First-principles data

1. Sr2Ir4InGe3 (space group P-4m2), neutral Ir vacancy (site 1 of 3), 30-atom cell, from the pure elements: SevenNet-l3i5 (machine-learned potential) formation energy E_f 0.82 eV